[LDA] tetragonal Sc3Pd2Au (No. 123) (remark: doubtful: it includes the strain energy of another functional's geometry): formation energy = -0.9 eV/atom
[r2SCAN] hexagonal Ti4AsN2S (No. 187): formation energy = -1.6 eV/atom